## Cs2Ag2UTe4 (C2/m)
r2SCAN+rVV10 shifted to the HSE06 gap results
index of refraction at 589 nm almost perpendicular to the ab-plane: 2.75
principal refractive index at 589 nm (3° from a): 3.21
refractive index n along [010] at λ = 589 nm: 3.45

## Ba<sub>2</sub>Pd<sub>4</sub>Zn<sub>3</sub>Sn (P-4m2)
r2SCAN results
V/N: 22 A^3/atom

## Ca6Ag5Au (Cmmm)
r2SCAN results
average Ca Bader charge: 1.34 e
average Ag Bader charge: -1.28 e
average Au Bader charge: -1.68 e

## AgMoO<sub>2</sub>(PO<sub>4</sub>) (P2<sub>1</sub>/c)
r2SCAN results
single-crystal elastic constant C44: 25.4 GPa
single-crystal elastic constant C55: 15.4 GPa
single-crystal elastic constant C66: 26.9 GPa
single-crystal elastic constant C15: 5.9 GPa
single-crystal elastic constant C25: -3.2 GPa
single-crystal elastic constant C35: -1.2 GPa